At the DFT-r2SCAN level, Sc2TaNbO8 (space group P2) shows an electron effective mass of 2.03 electron masses. At the DFT-PBEsol level, Y3Cu4Ge4 (space group Immm) (uniaxial [001] strain of +3%, laterally clamped) (remark: doubtful: the average over energy may be far from the value at the Fermi level itself, and can even change the other way) shows a density of states within about 0.4 eV of the Fermi level of 0.235 states/eV per atom. According to DFT-HSE06, K2MgCl2I2 (space group I4/mmm) (1.5 GPa) has a calculated smallest direct gap of 4.880 eV and a median energy of the optical transitions of 9.373 eV. According to DFT-PBEsol, BiSbSeTe2 (space group C2) (at 3 GPa) (remark: doubtful: the k-mesh, or the interpolation on it, may be too coarse) has a volume of 27 Å³ per atom.